Task: estimate the non-spin-polarized r2SCAN+rVV10//rev-vdW-DF2 in VASP result for the reaction cyclo[CH(SiH2)CHCHCHCH]* → (Cp)* + SiH2* on NiSi2(111) (remark: the same calculation in rev-vdW-DF2 missed its lab check; these minima needn't be the lowest).
Answer: ETS − E_min, with min the local minimum just before the transition state 0.520 eV and reverse activation barrier from the local minimum immediately after the transition state 0.844 eV

Task: estimate the non-spin-polarized r2SCAN+rVV10//rev-vdW-DF2 in VASP result for the reaction CH3C(C)CH3* → CH3C(C)CH2* + H* on β-Mo2N(001) (remark: the same calculation in rev-vdW-DF2 missed its lab check; these minima needn't be the lowest).
Answer: ETS − E_min, with min the local minimum just before the transition state 0.731 eV and reverse activation barrier from the local minimum immediately after the transition state 0.784 eV

Q: What does non-spin-polarized r2SCAN+rVV10//rev-vdW-DF2 give for the reaction RhO(EtCp)* → Rh(EtCp)* + O* on Rh(211) (remark: the same calculation in rev-vdW-DF2 missed its lab check; these minima needn't be the lowest)?
A: The ETS − E_min, with min the local minimum just before the transition state is 0.080 eV and the reverse activation barrier from the local minimum immediately after the transition state is 0.141 eV.

Task: estimate the non-spin-polarized r2SCAN+rVV10//rev-vdW-DF2 result for the reaction Ru(dmpd)* → Ru(CH3C(CH)CHC(CH2)CH3)* + H* on Ru(10-15) (dmpd: 2,4-dimethylpentadienyl) (remark: the same calculation in rev-vdW-DF2 missed its lab check; these minima needn't be the lowest).
Answer: ETS − E_min, with min the local minimum just before the transition state 0.308 eV and reverse activation barrier from the local minimum immediately after the transition state 0.689 eV

Task: estimate the non-spin-polarized r2SCAN+rVV10//rev-vdW-DF2 result for CF₃CHO* → CF₃CO* + H* on Ir(111) (remark: the same calculation in rev-vdW-DF2 missed its lab check; these minima needn't be the lowest).
Answer: ETS − E_min, with min the local minimum just before the transition state 0.152 eV and reverse activation barrier from the local minimum immediately after the transition state 0.745 eV

Q: What does non-spin-polarized r2SCAN+rVV10//rev-vdW-DF2 give for the reaction SiCl2I* → SiCl2* + I* on hexagonal MoSi2(10-11) (remark: the same calculation in rev-vdW-DF2 missed its lab check; these minima needn't be the lowest)?
A: The ETS − E_min, with min the local minimum just before the transition state is 0.135 eV and the reverse activation barrier from the local minimum immediately after the transition state is 0.559 eV.

Task: estimate the non-spin-polarized r2SCAN+rVV10//rev-vdW-DF2 in VASP result for CH₂NH₂* → CH₂* + NH₂* on Cu(111) (remark: the same calculation in rev-vdW-DF2 missed its lab check; these minima needn't be the lowest).
Answer: ETS − E_min, with min the local minimum just before the transition state 1.328 eV and reverse activation barrier from the local minimum immediately after the transition state 0.670 eV

Q: What does non-spin-polarized r2SCAN+rVV10//rev-vdW-DF2 in VASP give for the reaction Al(CH₃)₂Cl₂* → Al(CH₃)₂Cl* + Cl* on Al₃Sc(111) (remark: the same calculation in rev-vdW-DF2 missed its lab check; these minima needn't be the lowest)?
A: The ETS − E_min, with min the local minimum just before the transition state is 0.124 eV and the reverse activation barrier from the local minimum immediately after the transition state is 0.424 eV.

Q: What does non-spin-polarized r2SCAN+rVV10//rev-vdW-DF2 in VASP give for the reaction OH* → H* + O* on ε-TaN(10-11) (remark: the same calculation in rev-vdW-DF2 missed its lab check; these minima needn't be the lowest)?
A: The ETS − E_min, with min the local minimum just before the transition state is 0.738 eV and the reverse activation barrier from the local minimum immediately after the transition state is 0.830 eV.

Q: What does non-spin-polarized r2SCAN+rVV10//rev-vdW-DF2 give for the reaction Pt(MeCp)(CH3)2* → Pt(CH3)2* + (MeCp)* on PtSi(011) (remark: the same calculation in rev-vdW-DF2 missed its lab check; these minima needn't be the lowest)?
A: The ETS − E_min, with min the local minimum just before the transition state is 0.031 eV and the reverse activation barrier from the local minimum immediately after the transition state is 1.162 eV.

Task: estimate the non-spin-polarized r2SCAN+rVV10//rev-vdW-DF2 result for the reaction CNH* → CN* + H* on TiN(100) (remark: the same calculation in rev-vdW-DF2 missed its lab check; these minima needn't be the lowest).
Answer: ETS − E_min, with min the local minimum just before the transition state -0.004 eV and reverse activation barrier from the local minimum immediately after the transition state 0.681 eV

Q: What does non-spin-polarized r2SCAN+rVV10//rev-vdW-DF2 give for the reaction COH* → OH* + C* on NiSi(111) (remark: the same calculation in rev-vdW-DF2 missed its lab check; these minima needn't be the lowest)?
A: The ETS − E_min, with min the local minimum just before the transition state is 0.169 eV and the reverse activation barrier from the local minimum immediately after the transition state is 1.319 eV.

Task: estimate the non-spin-polarized r2SCAN+rVV10//rev-vdW-DF2 in VASP result for the reaction C₂H₅* → C₂H₄* + H* on Mo₃Si(110) (remark: the same calculation in rev-vdW-DF2 missed its lab check; these minima needn't be the lowest).
Answer: ETS − E_min, with min the local minimum just before the transition state 1.205 eV and reverse activation barrier from the local minimum immediately after the transition state 0.072 eV

Q: What does non-spin-polarized r2SCAN+rVV10//rev-vdW-DF2 give for the C₂H₅_ad → CH₃_ad + CH₂_ad step on the NbSi₂(101̄2) slab (remark: the same calculation in rev-vdW-DF2 missed its lab check; these minima needn't be the lowest)?
A: The ETS − E_min, with min the local minimum just before the transition state is 1.887 eV and the reverse activation barrier from the local minimum immediately after the transition state is 0.663 eV.

Task: estimate the non-spin-polarized r2SCAN+rVV10//rev-vdW-DF2 result for the reaction AlBr₂I* → AlBr₂* + I* on Al₃Ta(110) (remark: the same calculation in rev-vdW-DF2 missed its lab check; these minima needn't be the lowest).
Answer: ETS − E_min, with min the local minimum just before the transition state 0.356 eV and reverse activation barrier from the local minimum immediately after the transition state 0.159 eV

Q: What does non-spin-polarized r2SCAN+rVV10//rev-vdW-DF2 in VASP give for the elementary step *HF → *F + *H on Mo(111) (remark: the same calculation in rev-vdW-DF2 missed its lab check; these minima needn't be the lowest)?
A: The ETS − E_min, with min the local minimum just before the transition state is 0.113 eV and the reverse activation barrier from the local minimum immediately after the transition state is 1.584 eV.

Q: What does non-spin-polarized r2SCAN+rVV10//rev-vdW-DF2 give for the reaction SiBrI* → SiI* + Br* on C54-TiSi2(111) (remark: the same calculation in rev-vdW-DF2 missed its lab check; these minima needn't be the lowest)?
A: The ETS − E_min, with min the local minimum just before the transition state is -0.003 eV and the reverse activation barrier from the local minimum immediately after the transition state is 0.499 eV.

Task: estimate the non-spin-polarized r2SCAN+rVV10//rev-vdW-DF2 result for the reaction cyclo[C(CH2CH3)(SiH2)CHCHCHCH]* → (EtCp)* + SiH2* on IrSi(011) (remark: the same calculation in rev-vdW-DF2 missed its lab check; these minima needn't be the lowest).
Answer: ETS − E_min, with min the local minimum just before the transition state 1.046 eV and reverse activation barrier from the local minimum immediately after the transition state 0.804 eV

Task: estimate the non-spin-polarized r2SCAN+rVV10//rev-vdW-DF2 result for the AlH(CH₃)Cl_ad → AlHCl_ad + CH₃_ad step on the Al₃Ti(110) slab (remark: the same calculation in rev-vdW-DF2 missed its lab check; these minima needn't be the lowest).
Answer: ETS − E_min, with min the local minimum just before the transition state 0.604 eV and reverse activation barrier from the local minimum immediately after the transition state 0.164 eV

Q: What does non-spin-polarized r2SCAN+rVV10//rev-vdW-DF2 in VASP give for the reaction Al(CH3)2* → Al(CH3)* + CH3* on NiAl(110) (remark: the same calculation in rev-vdW-DF2 missed its lab check; these minima needn't be the lowest)?
A: The ETS − E_min, with min the local minimum just before the transition state is 0.345 eV and the reverse activation barrier from the local minimum immediately after the transition state is 0.095 eV.

Q: What does non-spin-polarized r2SCAN+rVV10//rev-vdW-DF2 in VASP give for the reaction CH3C* → CH2C* + H* on ZrSi2(021) (remark: the same calculation in rev-vdW-DF2 missed its lab check; these minima needn't be the lowest)?
A: The ETS − E_min, with min the local minimum just before the transition state is 0.234 eV and the reverse activation barrier from the local minimum immediately after the transition state is 0.327 eV.

Q: What does non-spin-polarized r2SCAN+rVV10//rev-vdW-DF2 in VASP give for the reaction CH₃CHNCH₃* → CH₃CNCH₃* + H* on RuAl(100) (remark: the same calculation in rev-vdW-DF2 missed its lab check; these minima needn't be the lowest)?
A: The ETS − E_min, with min the local minimum just before the transition state is 0.449 eV and the reverse activation barrier from the local minimum immediately after the transition state is 0.457 eV.

Task: estimate the non-spin-polarized r2SCAN+rVV10//rev-vdW-DF2 result for the reaction Si2* → 2 Si* on IrAl(110) (remark: the same calculation in rev-vdW-DF2 missed its lab check; these minima needn't be the lowest).
Answer: ETS − E_min, with min the local minimum just before the transition state 0.139 eV and reverse activation barrier from the local minimum immediately after the transition state 0.864 eV

Task: estimate the non-spin-polarized r2SCAN+rVV10//rev-vdW-DF2 result for the reaction CHCC* → CH* + C2* on CoSi(100) (remark: the same calculation in rev-vdW-DF2 missed its lab check; these minima needn't be the lowest).
Answer: ETS − E_min, with min the local minimum just before the transition state 1.018 eV and reverse activation barrier from the local minimum immediately after the transition state 0.513 eV

Q: What does non-spin-polarized r2SCAN+rVV10//rev-vdW-DF2 in VASP give for the reaction CH3CNCH3* → CH3NCCH2* + H* on MnP-type RhSi(011) (remark: the same calculation in rev-vdW-DF2 missed its lab check; these minima needn't be the lowest)?
A: The ETS − E_min, with min the local minimum just before the transition state is 1.280 eV and the reverse activation barrier from the local minimum immediately after the transition state is 0.945 eV.

Task: estimate the non-spin-polarized r2SCAN+rVV10//rev-vdW-DF2 in VASP result for the reaction HCN* → CN* + H* on tetragonal WSi2(112) (remark: the same calculation in rev-vdW-DF2 missed its lab check; these minima needn't be the lowest).
Answer: ETS − E_min, with min the local minimum just before the transition state 0.790 eV and reverse activation barrier from the local minimum immediately after the transition state 1.217 eV

Task: estimate the non-spin-polarized r2SCAN+rVV10//rev-vdW-DF2 in VASP result for the reaction cyclo[CH(SiH3)CHCHCHCH]* → (Cp)* + SiH3* on CsCl-type RuSi(110) (remark: the same calculation in rev-vdW-DF2 missed its lab check; these minima needn't be the lowest).
Answer: ETS − E_min, with min the local minimum just before the transition state 1.050 eV and reverse activation barrier from the local minimum immediately after the transition state 0.264 eV

Task: estimate the non-spin-polarized r2SCAN+rVV10//rev-vdW-DF2 result for the reaction CH2NH2* → CHNH2* + H* on W(110) (remark: the same calculation in rev-vdW-DF2 missed its lab check; these minima needn't be the lowest).
Answer: ETS − E_min, with min the local minimum just before the transition state 0.556 eV and reverse activation barrier from the local minimum immediately after the transition state 1.061 eV